Q: What does r2SCAN-D4/SMD//B3LYP-D4 with 12 explicit outer waters give for the conversion of [Cu(H$_2$O)$_6$]²⁺ to dissolved [Cu(C$_3$H$_2$O$_4$)(H$_2$O)$_3$] in water with uptake of one C$_3$H$_2$O$_4$²⁻ and loss of 3 H$_2$O (ligand, in any protonation state: malonate) (remark: the same calculation in ωB97M-V/SMD missed its lab check; the method's mean absolute error on like measurements is 1.9 log units)?
A: The log10 of the stability constant at 25 °C is 11.0.

Task: estimate the DFT (r2SCAN) result for a Zn atom (bonded to 5 O; 3.94 Å from the defect) at an O vacancy holding two H (charge +2; as one H on metal and a hydroxyl; the missing O was bonded to 2 Ga and 1 Zn; nearest metals Ga at 1.8 Å, Zn at 1.9 Å, Ga at 2.4 Å, In at 2.8 Å and Zn at 3.6 Å) in melt-quenched amorphous InGaZnO$_4$ (quench rate 270 K/ps) (remark: not checked against measurements; a learned potential made the glass; includes a lasting rearrangement of the glass; without the cell's charged background, about 0.2 eV higher per unit of positive charge; with the core hole its sign may differ).
Answer: initial-state chemical shift of the Zn 1s binding energy from its mean in the defect-free film -0.24 eV and initial-state chemical shift of the Zn 1s XPS binding energy from the same atom's defect-free value 0.07 eV

Task: estimate the hybrid DFT (HSE06) result for an adatom of C on free-standing monolayer 1T-HfS2 (remark: the same atoms are lower as another defect; not checked against measurements).
Answer: formation energy when neutral (from graphite) 4.52 eV

Q: What does r2SCAN on r2SCAN+rVV10 geometries give for a Cl atom (in Cl2Si; bonded to Si) of reacted SiCl4 (split into Cl2Si (on Ru) and 2 × Cl (on Al and Ru)) on bare RuAl(110) surface (1.00 nm⁻² coverage) (remark: other products may be lower)?
A: The net Bader charge of the chlorine atom in the ground state is -0.74 e, the Cl Bader charge (core-hole state, incl. hole charge) is -0.07 e and the core-hole-induced increase in the adsorbate's Bader electron count (overestimates CT) is 0.84.

Q: What does ωB97X-D3(BJ) give for gaseous IrFCl2 (name: dichlorofluoroiridium)?
A: The minimum Cl atomic spin population (Hirshfeld) is 0.12 and the highest Cl Hirshfeld spin population is 0.26.

Task: estimate the RPBE-D3//r2SCAN+rVV10 result for atomic H adsorbed on AlN(0001), with OH on three in four of the top Al atoms and H2O on the rest (coverage 1.00 per nm²) (remark: not checked against measurements; the program warned about an electronic state; a self-trapped state could be lower; the gap nearly closes, so it's sensitive to the cell and method; the slab has an unscreened polarization field; the surface is metastable, as it has a lower form; a bond of the surface opens).
Answer: E$_{ads}$ (negative for stable adsorption) -0.65 eV and adsorption energy using one-half the total energy of free H$_2$ as the zero 1.63 eV

Task: estimate the transition-state theory on r2SCAN+rVV10 result for the reaction [C4H12NSi]H* + MoCl5 → [C4H12NSi]MoCl4* + HCl at a full inhibitor layer of bis(dimethylamino)dimethylsilane (bound by SiMe2(NMe2)2 + 2 H* → SiC4H13N* + C2H7N; 2.0 per nm²), less one molecule per cell, on a-WO$_3$ surface (4.1 OH nm⁻²) representing the native oxide of tungsten (1.46 nm² supercell, gas pressure 10 Pa) (remark: not checked against measurements; from a constrained structure, not a true saddle; one patch of a glass that a learned potential made; with estimated vibrations).
Answer: log10(r$_{net}$ / s⁻¹) per site at 250 °C, competing reactions neglected -20.8, log10(r$_{net}$ / s⁻¹) per site at 400 °C, competing reactions neglected -13.5 and log10(r$_{net}$ / s⁻¹) per site at 550 °C, competing reactions neglected -10.8

Task: estimate the HISS result for the Rh interstitial in m-HfO$_2$ (overall spin moment 0 μB when the defect charge is +1, 1 μB when it is 0) (remark: one charge is never the lowest (negative U); a lower electronic state was found; the host also self-traps holes; such values missed their lab check).
Answer: E$_{em}$ for hole capture at q = 0 (vertical, if radiative) 3.44 eV